| formula | case | functional | remark | result |
|---|---|---|---|---|
| O interstitial near the amorphous HfO2/monolayer MoS2 interface | in amorphous HfO2, 3.7 Å away from interface 2, relaxed coordination 1 × Hf + 1 × O in charge state +1 and 3 × Hf in charge state -2 | TASK | one site in one model; a metastable level in HSE06; the glass itself may hold the carrier; not converged with the cell's size; its depth differs with its charge; the same calculation in HSE06 missed its lab check | trap level Et(-1/-2) measured from EV of the MoS2 monolayer 0.51 eV |
| H interstitial near the amorphous Al2O3/monolayer MoS2 interface | amorphous Al2O3 layer, 2.4 Å away from interface 1, bonded to 1 oxygen when the charge is +1 and to 1 hydrogen when it is -1 | HISS | one site in one model; one charge is only metastable; the defect moves or rebonds away from this site; its depth differs with its charge; the same calculation in HSE06 missed its lab check | trap level Et(+1/-1) measured from EV of the MoS2 monolayer 3.01 eV |
| V_O near the interface of amorphous SiO2 deposited on monolayer MoS2 | d_int = 1.8 Å (in a-SiO2, from interface #1) | r²SCAN+rVV10 | one site in one model; includes a wider rearrangement of the stack; the same calculation in HSE06 missed its lab check | trap level Et(+2/0) measured from EV of the MoS2 monolayer 0.24 eV |